r²SCAN predicts that Ho2Pt3Al9 [Cmcm, no. 63] has a first-step magnesium uptake by weight of starting material of 1.8 %.
r²SCAN+rVV10 predicts that R-3m Y2C(0001) on Pm-3m SrHg(111) has a work of separation W_sep of 1.49 J m⁻², a shortest nearest-neighbor distance across the interface of 3.05 Å and a work function difference (Y2C minus SrHg) of 0.993 eV.
r²SCAN+rVV10 predicts that bilayer TiTe5 (remark: this method failed a lab check: work of separation) has an ideal work of separation of 0.269 J m⁻².
r²SCAN+rVV10 gives a LaS(100) [Fm-3m]/Ta2C(0001) [P-3m1] junction, coincidence cell 3 a work of separation W_sep of 2.09 J m⁻², a shortest nearest-neighbor distance across the interface of 2.60 Å and a work function difference (LaS minus Ta2C) of -3.00 eV.
r²SCAN+rVV10 gives a ZnGa2O4(100) [Fd-3m]/Si(100) [Fd-3m] junction a work of separation W_sep of 2.39 J m⁻², a shortest nearest-neighbor distance across the interface of 1.66 Å and an interface dipole potential of 1.09 eV.
r²SCAN+rVV10 with HSE06 band edges gives TiN(100) [Fm-3m] on a BaO2(001) [I4/mmm] substrate (remark: this method failed a lab check: a barrier's change between two metals on one substrate) a φBn of 1.17 eV and a φBp of 2.69 eV.
r²SCAN+rVV10 predicts that an AlSb(110) [F-43m]/SrCaSi(100) [Pnma] junction has a work of separation W_sep of 1.17 J m⁻², a shortest nearest-neighbor distance across the interface of 2.32 Å and an interface dipole potential of 2.47 eV.
r²SCAN+rVV10 gives a PrMg(100) [Pm-3m]/SrO(100) [Fm-3m] junction a shortest nearest-neighbor distance across the interface of 2.06 Å and an interface dipole potential of 2.60 eV.
r²SCAN+rVV10 predicts that a Ta2B(101) [I4/mcm]/YScO3(001) [Pnma] junction has a shortest nearest-neighbor distance across the interface of 1.97 Å and an interface dipole potential of 0.905 eV.
r²SCAN+rVV10 gives a TiSi(210) [Pnma]/SnO2(100) [P42/mnm] junction a shortest nearest-neighbor distance across the interface of 1.69 Å and an interface dipole potential of -1.58 eV.
r²SCAN+rVV10 gives a ZrSi2(001) [Cmcm]/SnS(100) [Pnma] junction a shortest nearest-neighbor distance across the interface of 2.67 Å and an interface dipole potential of 0.199 eV.
r²SCAN+rVV10 with HSE06 band edges predicts that Im-3m Cs(111) on P63/mmc MoS2(0001) (remark: this method failed a lab check: a barrier's change between two metals on one substrate) has a φBn of 0.364 eV and a φBp of 1.08 eV.
r²SCAN+rVV10 with HSE06 band edges predicts that monolayer HfS2 on VS2 (remark: this method failed a lab check: a barrier's change between two contacts, against spectra) has a φBn of 0.734 eV and a φBp of 1.32 eV.
r²SCAN+rVV10 with HSE06 band edges gives P63/mmc MoS2(0001) on R-3 ZnSnF6(01-12) a valence band offset Ev(MoS2) − Ev(ZnSnF6) of 5.95 eV and a conduction band offset Ec(MoS2) − Ec(ZnSnF6) of 1.07 eV.
r²SCAN+rVV10 with HSE06 band edges gives ZnF2(110) [P42/mnm]/GaP(110) [F-43m] a valence band offset Ev(ZnF2) − Ev(GaP) of -3.94 eV and a conduction band offset Ec(ZnF2) − Ec(GaP) of 0.000796 eV.
r²SCAN gives a (10-17)-oriented surface of Pt3InSn [R-3m, no. 166] a WF of 4.65 eV.
r²SCAN+rVV10 with HSE06 band edges gives ZrN(100) [Fm-3m] on a SrAs(10-10) [P-62m] substrate (remark: this method failed a lab check: a barrier's change between two metals on one substrate) a φBn of -0.126 eV and a φBp of 0.697 eV.
r²SCAN+rVV10 predicts that a Re(0001)/wurtzite-type ZnO(10−10) stack has a separation between the metal and substrate slabs of 1.41 Å.
r²SCAN gives the (131) surface of TmNi2RuBe2 [Cmmm] (no spin) a surface energy γ of 2.26 J m⁻².
r²SCAN with HSE06 band edges predicts that Sn/Si(001) has a φBn of 0.658 eV and a φBp of 0.461 eV. Experimentally, Sn on Si has a Schottky barrier for electrons of 0.58 eV (100 to 200 K, n-type, polycrystalline contact, (111) and (100) faces, C-V).
r²SCAN+rVV10 with HSE06 band edges predicts that LiI(100) [Fm-3m]/Mg3NF3(100) [Pm-3m], coincidence cell 2 has a valence band offset Ev(LiI) − Ev(Mg3NF3) of 0.977 eV and a conduction band offset Ec(LiI) − Ec(Mg3NF3) of 0.458 eV.
r²SCAN+rVV10 predicts that a NaCl(100) [Fm-3m]/Si3N4(10-10) [P63/m] junction has a work of separation W_sep of 0.869 J m⁻², a shortest nearest-neighbor distance across the interface of 2.22 Å and an interface dipole potential of -2.22 eV.
r²SCAN+rVV10 with HSE06 band edges predicts that RbCaF3(110) [Pm-3m]/SnF3(110) [Fm-3m], coincidence cell 2 has a valence band offset Ev(RbCaF3) − Ev(SnF3) of -2.41 eV and a conduction band offset Ec(RbCaF3) − Ec(SnF3) of 2.33 eV.
r²SCAN+rVV10 with HSE06 band edges predicts that CaS(100) [Fm-3m]/Ca2ZnN2(001) [I4/mmm] has a valence band offset Ev(CaS) − Ev(Ca2ZnN2) of -2.29 eV and a conduction band offset Ec(CaS) − Ec(Ca2ZnN2) of -0.494 eV.